Crystal & Space group & System & Method & Remark & Result \\
\hline
CsSm(CO3)2 & C2/c & interstitial Sm & r2SCAN with HSE06 band edges & further charges may be stable; 4f levels left out & transition level above valence band (+3/+1) 3.47 eV; transition level below conduction band (+3/+1) 2.58 eV \\
ScRh3Si7 & R-3c & dilute P solute & DFT (r2SCAN) & it replaces Si & heat of solution at saturation 2.01 eV; change of volume -0.3 Å³ per solute atom \\
Y$_{2}$TeSe$_{2}$ & Immm & Te$_\text{i}$, defect formation energy minimized over growth conditions & r2SCAN+rVV10 with HSE06 band edges & further charges may be stable & formation energy with Fermi level at valence band top (charge +4) -0.18 eV; formation energy with Fermi level at valence band top (charge +3) -0.03 eV; formation energy with Fermi level at valence band top (charge +2) 0.20 eV; formation energy with Fermi level at valence band top (charge +1) 0.10 eV; formation energy with Fermi level at valence band top (charge 0) 0.20 eV; formation energy with Fermi level at valence band top (charge -1) 2.04 eV \\
C$_{12}$H$_{24}$Br$_{2}$FeN$_{24}$O$_{6}$ & P-1 & (1 0 1) surface plane, N (out of 4 N) termination above H (out of HN$_{2}$), C, N (out of HNBr) and H, from the bulk band edges & r2SCAN+rVV10 & - & electron affinity 4.17 eV \\
SnTe & Pnma & Co$_\text{Sn}$, defect formation energy minimized over growth conditions & r2SCAN+rVV10 with HSE06 band edges & - & formation energy with Fermi level in mid gap 1.43 eV \\
ScInW2O8 & P-3m1 & (10-12) surface, ending in half a plane of O over O & r2SCAN+U & - & calculated gap at face 2.64 eV \\
Ba$_{7}$SrTi$_{8}$O$_{24}$ & I4mm & neutral V$_\text{Ba}$, under Ba-rich growth conditions, 2a site at x = 0, y = 0, z = 0.25 & DFT (r2SCAN) & - & unrelaxed formation energy 10.29 eV; change of net moment 1.9 μB \\
ZnMoTeO6 & P21212 & N on O's site, site 4c at 0.24 0.18 0.21, in the growth that favours it most & r2SCAN+rVV10 with HSE06 band edges & further charges may be stable & formation energy with Fermi level at valence band top (charge +3) 0.41 eV; formation energy with Fermi level at valence band top (charge +2) 1.55 eV; formation energy with Fermi level at valence band top (charge +1) 2.65 eV; formation energy with Fermi level at valence band top (charge 0) 3.91 eV; formation energy with Fermi level at valence band top (charge -1) 5.24 eV \\
alpha-CaF$_{2}$ & - & Cl$_\text{F}$ & hybrid DFT (HSE06) & - & transition level above valence band (+2/0) 1.71 eV; transition level below conduction band (+2/0) 7.73 eV \\
ZnIn$_{2}$SnSb$_{4}$ & I-42m & (1 1 0) surface plane, ZnSnSb$_{2}$ termination above Sb, from the bulk band edges & r2SCAN+rVV10 & - & electron affinity 4.62 eV \\
MgO & Fm-3m & Al on Mg's site next to N on O's site & PBE0 & Al_Mg–N_O(+4) may not be converged & transition level above valence band (+4/+2) 0.52 eV \\
RbVF$_{4}$·2H$_{2}$O & C2/c & (1 0 0) surface plane, a half layer of Rb termination above H & r2SCAN+U & - & outer atoms move out from slab middle (Rb) -0.49 Å \\
β-Ga$_{2}$O$_{3}$ & - & O vacancy diffusion, q=+2 & hybrid DFT (HSE06) & not checked against measurements & migration barrier (one hop, over the shortest distance, 2.61 Å) 1.59 eV \\
Sr$_{2}$Pt$_{3}$AuGa$_{4}$ & P-4m2 & (0 0 1) surface plane, Ga termination above PtAu & DFT (r2SCAN) & - & work function 4.48 eV \\
M-type LuTaO4 & C2/c & interstitial Lu & r2SCAN with HSE06 band edges & - & transition level above valence band (-2/-3) 5.35 eV; transition level below conduction band (-2/-3) 0.37 eV \\
diamond cubic Si & - & Au$_\text{Si}$ & DFT (r2SCAN) & at or just beyond a band edge in HSE06 & transition level above valence band (+2/+1) -0.15 eV; transition level above valence band (-1/-2) 0.94 eV \\
MgFeCrO$_{4}$ & Imma & (1 1 0) surface plane, a half layer of Mg termination above 2 O & r2SCAN+U & - & calculated gap at face 1.46 eV \\
Ba$_{4}$B$_{2}$ON$_{4}$ & Cmce & V$_\text{Ba}$, Wyckoff position 8f (0, 0.19, 0.31) & r2SCAN with HSE06 band edges & - & transition level above valence band (+4/+3) 0.37 eV; transition level below conduction band (+4/+3) 3.64 eV \\
Sr6CaHf(BO3)6 & R-3 & O vacancy, site 18f at 0.01 0.26 0.19, in the growth that favours it most & r2SCAN with HSE06 band edges & - & formation energy with Fermi level at valence band top (charge +2) -5.53 eV; formation energy with Fermi level at valence band top (charge +1) -1.43 eV; formation energy with Fermi level at valence band top (charge 0) 2.16 eV; formation energy with Fermi level at valence band top (charge -1) 8.02 eV; formation energy with Fermi level at valence band top (charge -2) 14.26 eV \\
CaLa2Se4 & I-42d & (100) surface, ending in half a plane of Ca over 2 Se & r2SCAN+rVV10 & - & tensile surface stress averaged over directions 0.7 N/m \\
Zn2TeSe & P-4m2 & Tb on Zn's site & hybrid DFT (HSE06) & 4f levels left out & transition level above valence band (+1/0) 1.97 eV; transition level below conduction band (+1/0) 0.02 eV \\
HoAl$_{3}$(BO$_{3}$)$_{4}$ & R32 & Zr$_\text{Ho}$, defect formation energy minimized over growth conditions & r2SCAN with HSE06 band edges & - & formation energy with Fermi level in mid gap 0.46 eV \\
Ca$_{4}$HfN$_{4}$ & P-1 & (2 -2 1) surface plane, Ca$_{4}$HfN$_{4}$ termination above Ca$_{4}$HfN$_{4}$, from the bulk band edges & DFT (r2SCAN) & - & electron affinity 1.15 eV \\
Li4UO5 & I4/m & Nb on U's site & r2SCAN with HSE06 band edges & - & emission width at 300 K (electron capture at charge 0) 0.72 eV \\
VAs & Cmcm & (0 1 0) surface plane, As termination above 2 V & DFT (r2SCAN) & - & tensile surface stress averaged over directions 0.5 N/m \\
CoNiSi$_{4}$ & P4/mmm & neutral V$_\text{Si}$, at the Si-rich extreme & DFT (r2SCAN) & - & unrelaxed formation energy 2.32 eV; change of net moment 0.0 μB \\
LiInSe2 & Pna21 & interstitial Se & r2SCAN+rVV10 with HSE06 band edges & - & unpaired electrons (charge +2) 0.00; unpaired electrons (charge +1) 1; unpaired electrons (charge 0) 0.00; unpaired electrons (charge -2) 0.00 \\
Fe$_{2}$O(BO$_{3}$) warwickite & P2$_{1}$/c & - & r2SCAN+U & - & nearest neighbours (B–O) 1.35 Å; nearest neighbours (Fe–O) 1.98 Å \\
SnGe$_{7}$Te$_{8}$ & R3m & (01-15) surface plane, 4 Ge termination above 4 Te, from the bulk band edges & r2SCAN+rVV10 & - & ionization energy 4.40 eV \\
Y5Rh2O12 & C2/m & (100) surface, ending in 2 Y over 2 O & DFT (r2SCAN) & - & moment within spheres of topmost atoms (Rh) 0.64 μB \\
X2 phase Y$_{2}$SiO$_{5}$ & - & Si$_\text{i}$ & hybrid DFT (HSE06) & - & transition level above valence band (+4/+2) 3.07 eV; transition level below conduction band (+4/+2) 3.43 eV; transition level above valence band (+2/0) 4.59 eV; transition level below conduction band (+2/0) 1.91 eV; transition level above valence band (0/-2) 5.24 eV; transition level below conduction band (0/-2) 1.26 eV \\
Ti$_{3}$NbO$_{8}$ & P2/m & (1 0 -2) surface plane, O termination above O and Ti$_{3}$NbO$_{4}$ & r2SCAN+U & - & tensile surface stress averaged over directions 1.3 N/m \\